r2SCAN meta-GGA run on monoclinic GdDy3Ni4 [Pm] finished: volume per atom = 19.7 Å³/atom
r2SCAN+U run on Mg4VO5 [C2/m] finished: formation energy per atom = -2.86 eV per atom
r2SCAN+rVV10 run on monoclinic AgB26N27 [Cm] finished: volume per atom = 9.3 Å³/atom
r2SCAN+rVV10 run on orthorhombic MgHgCd2S4 [Pmn21] finished: formation energy per atom = -0.85 eV per atom
r2SCAN meta-GGA run on cubic ZrCo4Al [F-43m], no spin finished: formation energy per atom = -0.14 eV per atom
r2SCAN meta-GGA run on cubic ScNb3N4 [Pm-3m] finished: B0 = 300 GPa
r2SCAN with spin-orbit coupling run on BiInTe [Pnma] finished: E_inv (r2SCAN, negative for inverted bands) = 0.31 eV
HSE06 hybrid DFT run on orthorhombic MgB2O4 [Pbcn] finished: formation energy per atom = -2.59 eV per atom
r2SCAN+U run on rhombohedral La6MoO12 [R-3] finished: B0 = 131 GPa
the study of a defect in HSE06 (with r2SCAN's lattice and size correction) run on triclinic Sm2As4O9 [P-1], selenium-on-arsenic substitution (Se_As) (remark: 4f levels left out) finished: acceptor transition level of the defect above the valence band maximum (HSE06) = 2.20 eV, HSE06 energy separation between the deepest defect level and the nearest band edge = 2.20 eV, HSE06 dopant donor ionization energy EC − ED = 2.29 eV
the study of adsorption in HSE06 (starting from r2SCAN's structures) run on monoclinic CdZn2O3 [Cc], (0 1 0) facet finished: E_ads of H2O (HSE06) = -1.18 eV, E_ads of NH3 (HSE06) = -1.16 eV, H2O adsorption energy minus NH3 adsorption energy with the HSE06 hybrid functional = -0.03 eV
r2SCAN meta-GGA run on monoclinic GaAlSe3 [Cc] finished: formation energy per atom = -0.85 eV per atom